Task: estimate the DFT-PBEsol result for CrAu$_2$ (space group Fmmm, orthorhombic).
Answer: mean atomic volume 16 Å³ per atom

Q: What does PET-OMat-S (machine-learned potential) give for YPd$_2$Al$_3$ (space group P6/mmm, hexagonal) ((10$\bar{1}$0) plane strained biaxially by +3%)?
A: The mean atomic volume is 18 Å³ per atom.